First-principles data

a free-standing (100) film of 2 cation layers cut from antipolar orthorhombic (Pbca) Hf0.5Zr0.5O2 (indexed on a 10.0 × 5.2 × 5.1 Å cell, Hf and Zr in alternate planes, bare) was studied in r2SCAN+rVV10 (remark: not checked against measurements), where its surface stress along the cell's 5.06 Å edge (positive if tensile) equals -3.77 N/m, its surface stress perpendicular to the cell's 5.06 Å edge (positive if tensile) equals -0.19 N/m and its magnitude of the shear surface stress along the cell's 5.06 Å edge equals 0.00 N/m.